[LDA] stack of MoSe2, MoSe2 and WSe2 (bottom to top) in AbA BcB AbA stacking, sites labeled bottom to top, uppercase for anions and lowercase for cations, strained to the same lattice parameter (remark: not checked against measurements; the LDA lacks long-range dispersion): interlayer binding energy per interface = 12.94 meV/Å²
[r²SCAN+rVV10] bilayer of H-WSTe (Te-W-S from the bottom) on WSe2 sliding from AbA BaB to AbA CbC stacking, sites labeled bottom to top, uppercase for anions and lowercase for cations, strained to the same lattice parameter (remark: not checked against measurements): binding energy between AbA BaB-stacked layers = 22.91 meV/Å², barrier height ΔE for sliding out of the AbA BaB registry = 34.95 meV per unit cell, sliding energy barrier per unit area from AbA BaB stacking = 3.649 meV/Å², barrier to interlayer slip out of AbA CbC stacking = 1.12 meV per unit cell, ideal interlayer shear strength for sliding from AbA BaB stacking = 681 MPa
[LDA] 3-monolayer-thick WSe₂ film stacked AbA/BcB/AbA, atomic planes listed from the bottom, A/B/C for anions and a/b/c for cations (remark: not checked against measurements; the LDA lacks long-range dispersion): interlayer binding energy per interface = 12.50 meV/Å²
[r²SCAN+rVV10] a 3-layer stack of GaS in AbbA BccB AbbA stacking, sites lettered from the bottom, anions in capitals (remark: not checked against measurements): interlayer binding energy per interface = 15.46 meV/Å², potential step ΔV (upper minus lower vacuum) = 0.0 mV, OOP 2D polarization (positive when pointing up) = 0.000 pC/m
[optB86b-vdW] parallel bilayer of H-WTe2 on H-MoTe2 sliding from AbA BcB to AbA CaC stacking, sites labeled bottom to top, uppercase for anions and lowercase for cations, strained to the same lattice parameter (remark: not checked against measurements; sensitive to the choice of valence shells): binding energy between AbA CaC-stacked layers = 24.72 meV/Å², barrier height ΔE for sliding out of the AbA CaC registry = 22.80 meV per unit cell, sliding energy barrier per unit area from AbA CaC stacking = 2.122 meV/Å², sliding barrier (out of AbA BcB stacking) = 20.38 meV per unit cell, ideal interlayer shear strength for sliding from AbA CaC stacking = 523 MPa
[LDA] 5-layer stack of MoS2 in AbA BcB CaC AcA CbC stacking, atomic planes listed from the bottom, A/B/C for anions and a/b/c for cations (remark: not checked against measurements; the LDA lacks long-range dispersion): interlayer binding energy per interface = 12.66 meV/Å²
[LDA] a 5-layer stack of BN in Ab Ca Bc Cb Bc stacking, sites lettered from the bottom, anions in capitals (remark: not checked against measurements; the LDA lacks long-range dispersion): interlayer binding energy per interface = 10.17 meV/Å²
[optB86b-vdW] vertical heterostructure of one GaSe monolayer on one polar α-In₂Se₃-type Ga₂Se₃ monolayer, 1×1 on 1×1 supercell, polar layer strained to match, polarization pointing away from GaSe, which sits on the sixfold-coordinated side (remark: not checked against measurements): energy per unit area required to separate the layers = 19.97 meV/Å², interlayer spacing d (between the facing atomic planes) = 3.120 Å, voltage of the top-side vacuum with respect to the bottom-side vacuum = -1.030 V
[rev-vdW-DF2] parallel bilayer of SnSe2 sliding from AbC AbC to AbC BcA stacking, atomic planes listed from the bottom, A/B/C for anions and a/b/c for cations (remark: not checked against measurements; sensitive to the choice of valence shells): interlayer binding energy (in AbC AbC stacking) = 18.82 meV/Å², sliding barrier (out of AbC AbC stacking) = 41.88 meV per unit cell, sliding barrier per area (out of AbC AbC stacking) = 3.282 meV/Å², sliding barrier (out of AbC BcA stacking) = 4.86 meV per unit cell, peak interlayer shear stress (out of AbC AbC stacking) = 570 MPa
[optB86b-vdW] monolayer HfS2 on a polar monolayer of α-In2Se3-type Ga2S3, 1×1 on 1×1 cells, the polar layer strained to fit, the polar layer's dipole away from HfS2, which lies on its sixfold side (remark: not checked against measurements): energy per unit area required to separate the layers = 21.43 meV/Å², interlayer spacing d (between the facing atomic planes) = 2.980 Å, voltage of the top-side vacuum with respect to the bottom-side vacuum = -1.396 V
[optB86b-vdW] monolayer MoS2 on a polar monolayer of CuInP2S6, 2×2 on 1×1 cells, the polar layer strained to fit, the polar layer's dipole away from MoS2, which lies on its side without the Cu (remark: not checked against measurements): energy per unit area required to separate the layers = 19.44 meV/Å², interlayer spacing d (between the facing atomic planes) = 3.260 Å, voltage of the top-side vacuum with respect to the bottom-side vacuum = -0.457 V
[r²SCAN+rVV10] a 4-layer stack of InSe in AbbA BaaB AbbA BaaB stacking, sites lettered from the bottom, anions in capitals (remark: not checked against measurements): interlayer binding energy per interface = 14.82 meV/Å², potential step ΔV (upper minus lower vacuum) = 0.0 mV, OOP 2D polarization (positive when pointing up) = 0.000 pC/m